Calculated properties

Formula	Case	Functional	Remark	Transition level above valence band (0/-1) [eV]	Pressure coefficient of the transition level's height above the valence band (0/-1) [meV/GPa]	Pressure coefficient of the transition level's depth below the conduction band (0/-1) [meV/GPa]
m-hafnia	complex of an Y dopant on a Hf site and an O monovacancy (Y$_{\mathrm{Hf}}$–V$_{\mathrm{O}}$), minimum-energy configuration at every charge state	r2SCAN	its two charges lie on unlike sites or axes; not checked against measurements	3.77	2	3